Within SevenNet-0 (machine-learned potential), Sb (Im-3m) is found to have an aggregate compressional wave velocity VP of 2.828 km s⁻¹, a shear sound speed (polycrystalline) of 0.999 km s⁻¹ and a Debye temperature ΘD from the average sound velocity of 112.6 K. As measured, Sb (R-3m) has a longitudinal speed of sound of 3.4 km/s and a Debye temperature of 211.15 K. As measured, Sb (α-As type, R-3m) has a transverse speed of sound of 1800 m/s.